formula	symmetry	theory	lowest zone-centre optic mode frequency (negative when imaginary) [cm⁻¹]
Li$_3$K$_2$I$_5$	#12	DFT (LDA)	38.91